compound & symmetry & system & functional & remark & result \\
\hline
[VO(H2O)5]²⁺(aq) + C2H4O7P2⁴⁻(aq) ⇌ [VO(C2H5O7P2)(OH)(H2O)2]²⁻(aq) + 2 H2O & - & ligand, in any protonation state: 1-hydroxyethane-1,1-diphosphonate & PBE0-D3(BJ)/SMD//B3LYP-D4 with no outer waters & the same calculation in ωB97M-V/SMD missed its lab check; the method's mean absolute error on like measurements is 10.0 log units & common logarithm of the equilibrium binding constant at 25 °C 45.0 \\
4H-SiC & - & (Vac_Si–F_i) defect complex, 4H polytype, charge -1, Cs symmetry, atom: the defect's F, with 1 C as neighbours & DFT (r2SCAN) & the ground state's spin is unsure & ω_E (stiffest axis, all other atoms clamped) 618 1/cm; Einstein wavenumber along the intermediate principal axis (all other atoms fixed) 227 1/cm; single-atom vibrational frequency in the softest direction with all other atoms frozen 212 1/cm \\
reactant complex of the gas-phase protolysis NiCp2 + PH3 → Ni(PH2)Cp + CpH & - & total spin 1 & PBE0-D3(BJ)//ωB97X-D3(BJ) & not checked against measurements & ΔH(298 K) relative to separated reactants -5.7 kJ mol⁻¹ \\
transition state for the gas-phase protolysis reaction Ta(CH3)3Cl2 + CH3OH → Ta(CH3O)(CH3)3Cl + HCl & - & S = 0 pathway & ωB97X-D3(BJ) & - & bond-breaking Ta···Cl distance 2.97 angstrom; MBO of the breaking Ta–Cl bond 0.34; bond-breaking H···O distance 1.25 angstrom; MBO of the breaking H–O bond 0.35; Ta···O separation in the nascent bond 2.02 angstrom; Mayer bond order between the bond-forming Ta and O atoms 0.73 \\
gas-phase conversion of WCl4F to WCl3F2 via protonolysis by HF with release of HCl & - & - & ωB97X-D3(BJ) & - & r(W–F) for the bond formed in the first product 1.82 angstrom; Mayer's bond order for the new tungsten-fluorine bond in the first-listed product 1.10; net atomic charge of W in the first product by Hirshfeld partitioning 0.70 e; H-Cl distance (new bond, second product) 1.28 angstrom; Mayer bond order of the new H-Cl bond in the second product 0.99 \\
Lu-Cu compound LuCu2 & Imma & - & RPBE + Boltzmann transport & the same calculation in r2SCAN missed its lab check & a-axis phonon-limited resistivity at 673 K 27.6 μΩ-cm; electron-phonon resistivity at 673 K along [010] 46.5 μΩ-cm; phonon-limited electrical resistivity along c at 673 K 54.6 μΩ-cm; direction-averaged phonon-limited resistivity at 673 K 39.5 μΩ-cm \\
monoclinic HfO2 & P21/c & technetium incorporated on the hafnium sublattice, charge +1, spin 1, about C1 symmetry, nucleus: O with 1 Tc at 1.93 Å and 2 Hf at 2.14 to 2.20 Å, 1.93 Å from the atom with the most spin & hybrid DFT (HSE06) & - & p contribution to the site's PAW-sphere spin magnetisation 0.051 electrons \\
zinc oxide (ZnO) & P63mc & wurtzite phase, sheared on the (0001) plane in the [1-100] direction under 4 GPa constant confining pressure, remaining stresses relaxed, stress and strain measured from the hydrostatically compressed state & DFT (r2SCAN) & - & lowest Christoffel eigenvalue ρv² over all propagation directions at 28% shear strain 8.5 GPa \\
ordered Mg0.5Zn0.5Se & P-4m2 & Pb_Zn, ordered phase of the alloy & hybrid DFT (HSE06) & spin-orbit coupling matters here, and is left out; the host's gap may be too narrow & (+2/+1) thermodynamic transition level above the valence band edge 0.54 eV; (+2/+1) thermodynamic transition level below the conduction band edge 2.40 eV; (+1/0) thermodynamic transition level above the valence band edge 1.06 eV; (+1/0) thermodynamic transition level below the conduction band edge 1.88 eV \\
polar o-Hf0.5Zr0.5O2 with 6.25% of the cations replaced by Ca and 3.12% of the O sites left vacant as compensation & - & epitaxially strained to the (111) plane of the polar phase at -2% biaxial strain, in its own lowest-energy orientation, single Hf15Zr15Ca2O62 SQS & HSE06 on r²SCAN+rVV10 geometries & not checked against measurements & offset of the highest occupied level from that of the polar Pca2_1 film, aligned at the anions 0.00 eV; conduction-band-minimum shift from the polar Pca21 film's value, anion-aligned 0.00 eV \\
amorphous InGaZnO4 (cooled at 3 K/ps) & - & O atom (neighbours Ga at 1.81 Å (which has 4 O), Zn at 1.97 Å (4 O), Zn at 2.04 Å (5 O)), defect-free, quenched sample 6, 1 eV broadening, energy scale calibrated to ZnO's measured peak & LAK with a full core hole on r²SCAN geometries & such values missed their lab check; a learned potential made the glass & oxygen K-edge XAS onset (0.25 Mb cross-section threshold) 531.62 eV; normalized first moment of the O K-edge XAS spectrum over 528–548 eV 538.30 eV; O K-edge XANES peak energy (peak 1 of 2) 533.2 eV; absorption peak position E_peak at the O K edge (peak 2 of 2) 541.1 eV \\
reaction of the F⁻ anion with GeH(SiH3)2–OH (model compound for SiGe) that cleaves the Ge–O linkage in water & - & plus 3 explicit H2O, etchant conc. 1 M, proceeding associatively & ωB97M-V/SMD//B3LYP-D4 & this method missed its lab check & electronic energy of the pre-reaction complex with respect to the separated reactants -40.8 kJ mol⁻¹; ΔE_el(separated reactants → intermediate adduct) -28.3 kJ mol⁻¹; TS2 electronic energy referenced to the free reactants (Ge-O bond-breaking step involving 2 H transfers) 26.7 kJ mol⁻¹; electronic energy of the post-reaction complex with respect to the separated reactants 24.8 kJ mol⁻¹ \\
gallium arsenide (GaAs) & F-43m & Cu replacing Ga at the As-core Frank partial of vacancy type, Burgers vector b = 1/3⟨111⟩, dislocation line ∥ ⟨110⟩, stacking fault plane (111), most stable core found, defect spacing along the line 16.0 Å & dielectric-dependent r²SCAN hybrid on r²SCAN geometries & the same calculation in r2SCAN missed its lab check in Si & defect–dislocation binding energy at midgap E_F, q = 0 at the core and q = -2 in the bulk, positive for attraction 1.03 eV \\
Au(111) (clean surface) & - & ordered monolayer of the sulfonic acid C8H18O3S (R-SO3H → RSO3* + ½ H2, R = octyl) & optB88-vdW on rev-vdW-DF2 geometries & not checked against measurements; without the herringbone reconstruction; a small difference, which magnifies errors & energy change per molecule added on taking the packing density from 3.43 to 3.92 per nm² (negative if energy is released) -1.3 eV; energy change per molecule added on taking the packing density from 3.92 to 4.58 per nm² (negative if energy is released) -1.6 eV \\
an O vacancy with added N near the interface of amorphous Al2O3 on SnO(001) & - & 1.1 Å into the amorphous Al2O3 from interface 1 & r²SCAN+rVV10 & one site in one model; not checked against measurements & E_bind(N) (relative to the isolated atom, ε_F at the VBM of SnO, positive if exothermic) 6.56 eV; nitrogen binding energy referenced to the isolated atom (Fermi energy at the center of the SnO bandgap, positive if favorable) 6.56 eV; energy cost of removing the bound N as a free atom with E_F at the conduction band edge of SnO 6.56 eV \\
the gas-phase dissociative ionization e⁻ + Si(OMe)3(dmae) → Si(OMe)2(dmae) + OCH3⁺ (rearranged) + 2 e⁻ & - & dmae: 2-dimethylaminoethoxo & ωB97M-V//ωB97X-D3(BJ) & not checked against measurements & E_th (thermochemical, 0 K) 12.36 eV \\
monoclinic ZrO2 & - & (Sc_Zr–Vac_O) defect complex, charge +2, spin 1/2, on the O site with 3 Zr at a mean 2.09 Å, about C1 symmetry, nucleus: O with 3 Zr at 2.05 to 2.22 Å, 2.59 Å from the atom with the most spin & DD-PBE0 on HSE06 geometries & - & a_iso(¹⁷O) -16.5 MHz; anisotropic ¹⁷O hyperfine coupling constant b (A∥ = a + 2b) -15.5 MHz; nuclear quadrupole coupling constant of ¹⁷O -1.81 MHz; Voronoi spin population of the atom 0.091 electrons \\
one bismuth atom adsorbed on a 1T-phase ZrS2 monolayer & - & - & transition-state theory on rev-vdW-DF2 & the same calculation in r2SCAN+rVV10 missed its lab check on barriers; assumes that the spin changes freely along the path; the prefactor is assumed, and may be tenfold off & Γ_hop per path in the easiest direction at 25 °C 4.8e+08 s⁻¹; Γ_hop per path in the easiest direction at 100 °C 4.1e+09 s⁻¹; Γ_hop per path in the easiest direction at 250 °C 5e+10 s⁻¹; Γ_hop per path in the easiest direction at 400 °C 2.1e+11 s⁻¹ \\
amorphous InGaZnO_x (In/Ga/Zn molar ratio 1/1/2) & - & Ga atom (bonded to 4 O; 3.19 Å from the defect) at an O vacancy holding one H (charge +1; as H on metal; the missing O was bonded to 2 Ga and 1 Zn; nearest metals Ga at 1.8 Å, Zn at 2.2 Å, Ga at 2.9 Å, Zn at 3.1 Å and Zn at 3.2 Å) & LAK on r²SCAN geometries & such values missed their lab check; a learned potential made the glass; includes a lasting rearrangement of the glass; the sign means little, as η is near 1 & NQCC C_Q for Ga-71 21.6 MHz \\
(101)-oriented alpha-cristobalite SiO2 with 4.9 Q3 Si-OH surface sites per nm² & - & band of the antisymmetric Si-O stretch of O bonded to two Si (one mode per cell) at the reacting site before the step O-SiMe3* + Si2Cl6 → O-Si(SiCl3)Cl2* + SiMe3Cl (earlier: SiMe3(NMe2) binds at O-H and loses NMe2 as HNMe2; SiCl3 = trichlorosilyl), cell area 1.6 nm² & r²SCAN+rVV10 & - & mean bond length ⟨r⟩ of the stretching bonds 1.626 angstrom; longitudinal Cartesian force constant between the bonded atoms 25.6 eV/Å² \\
single Si adatom on 1L-MoTe2 & - & - & transition-state theory on r²SCAN+rVV10 & this method missed its lab check on barriers; functionals disagree on its spin; only a scale, as the barrier is under 3 kT & Γ_hop per path in the easiest direction at 250 °C 4.6e+10 s⁻¹; Γ_hop per path in the easiest direction at 400 °C 8.2e+10 s⁻¹ \\
bare Mo(110) & - & band of the skeletal bend at C bonded to two C, Mo and N (mixed with the skeletal bend at CH bonded to two C and two Mo; the 2nd highest in wavenumber of 3 such; one mode per cell) at the reacting site after the step aniline → NHPh* + H* (aniline dissociates at a bond to H), 1.1 nm² cell & r²SCAN+rVV10 & the product may have lower forms & relative contribution of the named vibration to the band 23 % \\
platinum silicide (Pt2Si) & I4/mmm & unsupported nanowire of diameter 0.77 nm with its axis along [100], made, longitudinal transport at 300 K, one 12-atom Pt8Si4 unit per period & PBEsol + non-self-consistent spin-orbit coupling on rescaled r²SCAN geometries & not checked against measurements; very sensitive to the Fermi level & G_ball (ΔE_F = -0.2 eV) 2.51 G₀; G_ball (ΔE_F = -0.1 eV) 2.53 G₀; G_ball (ΔE_F = +0.1 eV) 1.14 G₀; G_ball (ΔE_F = +0.2 eV) 1.14 G₀ \\
θ-CuAl2 with Pd substituted on Al sites at the (112)[1-10] symmetric tilt grain boundary & - & area per solute atom of 0.83 nm² & DFT (PBEsol) & not checked against measurements; the fracture surfaces are metastable & change in ideal work of separation per segregant atom, Rice-Wang thermodynamic model, segregant at its most favourable site on either fracture surface (negative if embrittling) 0.03 eV \\